Calculations on Mo(NtBu)2(NMe2)2 adsorbed on TiN(111), with a full layer of O in the places of the next N (associative (non-dissociative) adsorption at 0.68 nm⁻²) with rev-vdW-DF2 (remark: an idealized termination; a bond of the surface opens) yield a shortest bond from adsorbate N to surface Ti of 2.07 Å.